DFT results

We ran Slack's formula on r²SCAN+rVV10's elastic constants on ordered MoTe0.5Se1.5 (P3m1) and found that its lattice thermal conductivity at 300 K by Slack's formula is 6.22 W/(m K).

We ran Slack's formula on r²SCAN's elastic constants on GeSi7 (P-43m) and found that its lattice thermal conductivity at 300 K by Slack's formula is 30.0 W/(m K).

When CaZnSn2As4 (I-4) is calculated with Slack's formula on r²SCAN+rVV10's elastic constants, the lattice thermal conductivity at 300 K by Slack's formula is 0.704 W/(m K).

We ran Slack's formula on r²SCAN's elastic constants on CuPdSbS3 (P212121) and found that its lattice thermal conductivity at 300 K by Slack's formula is 1.09 W/(m K).